the Σ59 (7-13)[11-2] symmetric tilt grain boundary in rock-salt TaC was studied in r2SCAN meta-GGA (remark: not checked against measurements), where its separation energy per unit area with respect to the crystal's relaxed free surfaces equals 3.07 J/m2 and its ideal work of cleavage of the bulk crystal on the GB planes equals 5.42 J/m2. Within PBE0-D3(BJ)/SMD//B3LYP-D4, the reaction of NH3 with Ga(OH)2(H2O)–OGa(OH)2(H2O) (model compound for Ga2O3) that cleaves the Ga–O linkage in aqueous solution (3 additional explicit H₂O, etchant at 1 mol L⁻¹, path starting with binding of the new group at the metal center) (remark: this method missed its lab check; the change with temperature is unreliable; the metal has fewer neighbors than in many solids, so may react far more easily than its film; the metal may hold too few waters; ωB97M-V's barriers on metals are below measured ones; forms with a further bridge, which can be much lower, were left out) is found to have a decadic logarithm of the Eyring–Polanyi rate per bond in s⁻¹ at 80 °C with etchant at 1 mol dm⁻³ of 6.6. Within HSE06 at r²SCAN's lattice, Bi on Si's site next to interstitial H in diamond cubic Si (space group Fd-3m) (charge 0, C3v symmetry, local vibrational mode: the highest of 2, mainly a stretch of Si-H) is found to have a harmonic mode frequency ω (64-site supercell, Brillouin zone sampled at one point) of 1820 cm⁻¹. the surface reaction Al(CH3)2* + RhCl(CO)2* ⟶ Al(CH3)2Cl* + Rh(CO)2* on the Al/Rh-terminated RhAl(110) slab was studied in r²SCAN+rVV10//rev-vdW-DF2 (remark: the same calculation in rev-vdW-DF2 missed its lab check), where its ΔE‡ from the separately adsorbed reactants equals 0.46 eV.